Calculations on monoclinic PbHfCl₆ (#5) with the Bethe-Salpeter equation (on r2SCAN's bands) yield an E_b^BSE (lowest singlet exciton) of 1.256 eV, an exciton singlet–triplet splitting of 254.2 meV, an oscillator strength of the first bright exciton along its strongest polarization direction of 6.1 per nm³, a total oscillator strength of the lowest bright exciton of 2.02 per nm³, an offset above S_1 of the lowest singlet exciton that is not optically dark of 0.000 meV and an energy of the first bright exciton relative to the lowest singlet exciton of 0.000 meV. With r2SCANh, we obtain for rhombohedral Y₂IrAlH₁₂ (#160) a net spin moment of 0.0 μB/atom. Calculations on TlLa2Mo2O8(AsO4) (C2/c) with r2SCAN meta-GGA yield a modulus of elasticity in shear of 30 GPa and a Young's modulus of 79 GPa. Calculations on Sr3Ru2O7 (Ccce) with r2SCAN meta-GGA (remark: the magnetic order is undecided) yield a net spin moment of 0.3 μB/atom. Calculations on monoclinic YAl₃N₄ (#8) with r2SCAN+rVV10 yield a maximum acousto-optical figure of merit n⁶p²/(ρv³) for longitudinal sound waves of 0.55 10⁻¹⁵ s³/kg, a max. Brillouin FOM (n⁷p²/ρv) of 64.0 10⁻⁹ m² s/kg, a pressure coefficient of the mean refractive index of -1.23 10⁻³ per GPa and a stress-optical constant C_max of 5.17 per TPa. Calculations on Zn2(BF4)As (I-42d) with r2SCAN, static, by perturbation theory yield a powder-averaged static SHG coefficient of 2.33 pm/V and a maximum static SHG coefficient for parallel polarizations of 3.19 pm/V. With r2SCAN+rVV10, we obtain for rhombohedral TlHg₃Cd₃GeSb₃Se₁₂ (#146) a cell volume per atom of 30 A^3/atom. With r2SCAN+DMFT at 600 K, paramagnetic, we obtain for Ba4Pb3Ti4Nb4O24 (P-43m) (double counting: following, kelvin: 600) a gap in the paramagnetic DMFT spectral function of 0.0 eV, a DMFT quasiparticle mass enhancement m*/m_b of 1.10, a linear specific-heat coefficient γ (DMFT, per f.u.) of 26.0 mJ/(mol K²), a largest long-lived local moment along one axis in paramagnetic DMFT of 0.12 Bohr magnetons and a largest DMFT instantaneous local moment m_inst along the spin quantisation axis of 1.17 Bohr magnetons. Calculations on cubic ScMg₄Hf₃Ir₈ (#221) with r2SCAN meta-GGA yield a bulk modulus K of 193 GPa. With r2SCAN+rVV10, we obtain for rhombohedral Lu₂AsTe(101̄4) (#166) a specific surface energy of 0.8 J m⁻². With r2SCAN meta-GGA, we obtain for tetragonal Mn₅N₃ (#139) a mass per unit volume of 6.07 g/cm³, an E_hull (compound itself excluded from the hull) of 7 meV per atom, a cohesion energy of 4.36 eV/atom and a DOS at the Fermi level of 0.33 per eV per atom. With r2SCAN+rVV10, we obtain for monoclinic PtTe₅(001) (#11) a specific surface energy of 0.2 J m⁻².